ordered In$_{1.5}$Al$_{0.5}$O$_{3}$ (R3, #146), under biaxial strain of +0.8% in the (0001) plane by PBE → elastic strain energy 1.497 meV per atom, direction-averaged in-plane stress σ$_{ip}$ (positive for tension) 2.749 GPa
potassium rubidium tin iodide KRbSn$_{2}$I$_{6}$ (P4/mmm, #123) by PBE → density ρ 3.783 g/cm3, mean distance to the closest neighbouring atom 3.391 Å, lattice parameter a 6.270 Å, c 12.54 Å, average of the 12 shortest interatomic distances from the K site 4.415 Å
tantalum niobium oxide TaNbO$_{5}$ (Pmm2, #25), sheared by +3.38% between the [100] and [001] axes by PBEsol → elastic strain energy 2.821 meV per atom, shear component of the stress tensor 1.935 GPa
ZrNi$_{4}$Zn intermetallic (F-43m, #216), under uniaxial strain of +1.6% in the [001] direction by PBEsol → density ρ 8.675 g/cm3, mean distance to the closest neighbouring atom 2.473 Å, shortest Zr–neighbor distance in the first coordination shell 2.764 Å, first-shell Zr bond distance (max.) 2.898 Å, mean lateral strain ε$_{lat}$ -0.546 %